Simulation summary

1. the gas-phase dissociation SbI⁻ → Sb + I⁻: ωB97M-V//ωB97X-D3(BJ) (remark: not checked against measurements) dissociation energy at 0 K 0.79 eV
2. gas-phase dissociation InMe(tBu)⁻ → In(tBu) + CH3⁻: ωB97M-V//ωB97X-D3(BJ) (remark: not checked against measurements) dissociation energy at 0 K 2.51 eV
3. gas-phase dissociation PdCp(NH2)⁺ → Pd(NH2) + Cp⁺: ωB97M-V//ωB97X-D3(BJ) (remark: not checked against measurements) dissociation energy at 0 K 3.28 eV
4. the gas-phase dissociation AlH(CF3)⁺ (rearranged) → AlH⁺ + CF3: ωB97M-V//ωB97X-D3(BJ) (remark: not checked against measurements) dissociation energy at 0 K 3.97 eV
5. gas-phase dissociation nPrCHO⁺ → CH2CHO + C2H5⁺, parent molecule: butanal: ωB97M-V//ωB97X-D3(BJ) (remark: not checked against measurements) dissociation energy at 0 K 1.75 eV
6. the gas-phase dissociation TiF2(NMe2)⁺ → TiF2 + NMe2⁺: ωB97M-V//ωB97X-D3(BJ) (remark: not checked against measurements; unsure, as CCSD(T) disagrees; a ground state's spin is unsure; the ion is taken intact, though it has a lower isomer) dissociation energy at 0 K 4.82 eV
7. gas-phase dissociation InCl2(NEtMe)⁻ → InCl(NEtMe) + Cl⁻: ωB97M-V//ωB97X-D3(BJ) (remark: not checked against measurements) dissociation energy at 0 K 1.94 eV
8. the gas-phase dissociation SeH(OMe)⁺ → SeH + OCH3⁺ (rearranged): ωB97M-V//ωB97X-D3(BJ) (remark: not checked against measurements) dissociation energy at 0 K 0.56 eV
9. Cl loss from C₂F₃Cl⁺ to give C₂F₃⁺ in the gas phase, parent molecule: chlorotrifluoroethylene: ωB97M-V//ωB97X-D3(BJ) (remark: not checked against measurements; a ground state's spin is unsure) dissociation energy at 0 K 4.59 eV
10. dissociation of gaseous GeF(NH₂)⁻ into GeF and NH₂⁻: ωB97M-V//ωB97X-D3(BJ) (remark: not checked against measurements) dissociation energy at 0 K 3.29 eV
11. the gas-phase dissociation Rh(MeCp)(CO)2⁻ → Rh(CO)2⁻ + MeCp: ωB97M-V//ωB97X-D3(BJ) (remark: not checked against measurements) dissociation energy at 0 K 2.31 eV
12. gas-phase unimolecular decomposition of the MgBr(NH₂) cation to the MgBr cation and neutral NH₂: ωB97M-V//ωB97X-D3(BJ) (remark: not checked against measurements) dissociation energy at 0 K 2.20 eV